formula & symmetry & system & functional & remark & result \\
\hline
Si$_{3}$C & R3m & at p = 10 GPa & GFN1-xTB (tight binding) & doubtful: it relaxed to a cell whose proportions differ from the given one's by over 8% & density of states within about 0.2 eV of the Fermi level 0.167 states/eV per atom; mean Fermi velocity 4.175 10⁵ m/s \\
Si$_{2}$CSn & R3m & - & rev-vdW-DF2 & - & lattice constant a 3.087 Å; lattice constant c 24.80 Å; density 4.549 g/cm³; mean distance to the nearest neighbour 2.107 Å; shortest distance from Si to its first shell of neighbours 1.885 Å; longest distance from Si to its first shell of neighbours 1.915 Å \\